DFT results

Crystal; Symmetry; System; Functional; Remark; Result
Ni5AuPt4; P4/mmm; -; LDA; doubtful; "single-crystal elastic constant C44 128.7 GPa; magnetocrystalline anisotropy K per atom (K > 0 for an easy axis) 0.356 meV atom⁻¹; uniaxial magnetocrystalline anisotropy constant Ku (positive for easy axis) 4.513 MJ/m³; orbital magnetic moment of the most magnetic element 0.002 Bohr magnetons; ν_VRH 0.334; polycrystalline P-wave velocity 4.730 km s⁻¹"
Pb7S2Se2Te3; R-3m; -; optB88-vdW; doubtful: it includes the strain energy of another functional's geometry; formation enthalpy -0.59 eV atom⁻¹
In6AgPdNi4; P2/m; -; PET-OMat-S (machine-learned potential); -; lowest zone-centre optic mode frequency (negative when imaginary) 41.38 cm^-1
BaPdS3; P63/mmc; -; r²SCAN; -; "density 4.847 g/cm3; mean NN distance 2.588 angstrom; lattice constant a 6.681 angstrom; unit-cell parameter c 6.025 angstrom; mean distance d_avg of the 2 nearest atoms from the S site 2.400 angstrom"
Hg4SeS3; Cmmm; -; vdW-DF-cx; -; calculated electronic band gap 0.00 eV
VZrHf2N4; Pmmm; under 6 GPa pressure; HSE; -; magnetic moment per atom 0.25 Bohr magnetons per atom
C18H14N2O2Se2; P21/c; -; HLE17; -; average electron effective mass 7.08 m_0
PoBiBr; P3m1; [11-20] axis strained uniaxially by +2%; optB88-vdW; -; average electron effective mass 0.13 m_0